Calculated properties

compound & symmetry & system & theory & remark & result \\
\hline
reaction Mo(PhEt)2* → Mo(cyclo[C(CHCH3)CHCHCHCHCH])(PhEt)* + H* on Mo(110) precovered with 9.1 CO per nm² & - & 1.75 nm² cell, PhEt: ethylbenzene & RPBE//rev-vdW-DF2 & includes a transfer of charge that depends on the cell, and is probably overstated & barrier height from the adsorbed reactant to the transition state 3.44 eV \\
MeOH adsorbed on fluorinated bixbyite In2O3(111), with 10.1 F per nm² & - & coverage 0.56 per nm², intact & RPBE-D3//r2SCAN+rVV10 & not checked against measurements; one of several forms of this termination & E_ad (negative values indicate attraction to the surface) -1.02 eV \\
hexagonal tantalum nitride & P-62m & ε-phase structure, in tension along [2-1-10], other stresses relaxed & DFT-r2SCAN & - & deformation energy ΔE at 20.9% strain in tension 520.3 meV per atom; deformation energy ΔE at 21.2% strain in tension 531.4 meV per atom; deformation energy ΔE at 22.5% strain in tension 518.8 meV per atom \\
HZO & Pc & Y_Hf center, polar orthorhombic phase, Hf and Zr in alternate (001) planes, charge 0, spin 1/2, about C1 symmetry, nucleus: O with 2 Hf at 2.13 to 2.21 Å, 1 Zr at 2.29 Å and 1 O at 2.36 Å, with the most spin & PBEsol on HSE06 geometries & a lower, rearranged state exists; the defect's images may have set the spin's place & isotropic hyperfine interaction with the oxygen-17 nucleus -27.0 MHz; ¹⁷O dipolar hyperfine coupling T (A∥ = a_iso + 2T) -70.3 MHz; oxygen-17 quadrupole coupling constant (QCC) -6.39 MHz; net spin within the atom's Voronoi cell 0.459 electrons \\
SiH2I2 + GeH2 → GeH3SiHI2 (insertion, gas phase) & - & - & ωB97M-V//ωB97X-D3(BJ) & this method missed its lab check on activation energies; part of the path wasn't followed, so the barrier may be higher & enthalpy barrier at 298 K for the singlet channel relative to the free reactants -25.7 kJ/mol \\
monoclinic hafnium oxide & - & Zr_Hf–N_i pair, charge +2, spin 1/2, about C1 symmetry, nucleus: Hf with 7 O at 2.02 to 2.24 Å and 1 N at 2.59 Å, 2.59 Å from the atom with the most spin & r2SCAN on HSE06 geometries & - & net spin within the atom's Voronoi cell 0.001 electrons \\
gaseous iPr-fmd & - & name: the neutral radical of the N,N'-diisopropylformamidinato ligand & G0W0@ωB97X-D3(BJ)//ωB97X-D3(BJ) & not checked against measurements & negative of the energy of occupied level 1 relative to vacuum, counted from the highest, degenerate levels grouped 9.3 eV; negative of the energy of occupied level 2 relative to vacuum, counted from the highest, degenerate levels grouped 9.7 eV; negative of the energy of occupied level 3 relative to vacuum, counted from the highest, degenerate levels grouped 10.1 eV; negative of the energy of occupied level 4 relative to vacuum, counted from the highest, degenerate levels grouped 10.5 eV; negative of the energy of occupied level 5 relative to vacuum, counted from the highest, degenerate levels grouped 11.1 eV; negative of the energy of occupied level 6 relative to vacuum, counted from the highest, degenerate levels grouped 11.7 eV \\
tetragonal strontium titanate & I4/mcm & Os_Ti center, charge -1, spin 1/2, about C4h symmetry, nucleus: O with 2 Ti at 1.94 to 1.98 Å and 2 Sr at 2.67 to 2.70 Å, 4.26 Å from the atom with the most spin, mean of 4 alike & r2SCAN on HSE06 geometries & some of the distortion may be the host's own; in a test radical the isotropic part was over 25% off the all-electron value & isotropic hyperfine interaction with the oxygen-17 nucleus -0.84 MHz; ¹⁷O dipolar hyperfine coupling T (A∥ = a_iso + 2T) -0.69 MHz \\
formation of W(s), 2 BCl3(g) and 3 H2(g) from WCl6(g) and B2H6(g) & - & - & rev-vdW-DF2 & this method missed its lab check, putting depositions too far uphill & electronic energy change of the reaction, ΔE -1.51 eV; Gibbs reaction energy at 200 °C, all gases at 1 bar each -3.72 eV; Gibbs reaction energy at 300 °C, all gases at 1 bar each -4.10 eV; Gibbs reaction energy at 400 °C, all gases at 1 bar each -4.48 eV \\
Zn and Zr co-doped wurtzite AlN (8.33% and 8.33% of cation sites, respectively) & - & (0001) film at -1% biaxial strain, one quasi-random Al40Zn4Zr4N48 cell, uniform polarization reversal through the layered hexagonal structure & r2SCAN+rVV10 & - & mean distance moved by the anions relative to the cations 1.187 Å; effective anion charge averaged over the switching path -2.94 e \\
a shorted capacitor of polar (Pca21) Hf0.5Zr0.5O2 (001) between Ta-ended TaN(111) electrodes & - & 8 cation planes thick, ordered alloy, rock-salt TaN strained to fit the film, abrupt single-domain model, polarization counted from cubic fluorite, with 1/2 F added for each outermost cation at its top interface, polarized toward the top interface & LDA on r2SCAN+rVV10 geometries & not checked against measurements; an electrode reconstructed & electric field in the film perpendicular to the interfaces (positive in the polarisation direction) -0.6 MV/cm \\
amorphous mixed oxide of indium, gallium and zinc in the atomic proportions 4:2:3 & - & Zn atom (bonded to 4 O; 3.68 Å from the defect) at an O vacancy holding one H (charge -1; as H on metal; the missing O was bonded to 1 In, 1 Ga and 1 Zn; nearest metals Ga at 1.8 Å, Zn at 2.5 Å, In at 2.6 Å, Zn at 3.0 Å and In at 3.5 Å) & HSE06 on r2SCAN geometries & such values missed their lab check; a learned potential made the glass; it may ionize in a larger cell; metals trap two of the electrons, and in HSE06 such forms are almost never as stable as charge +1 & nuclear quadrupole coupling constant C_Q of ⁶⁷Zn 26.2 MHz \\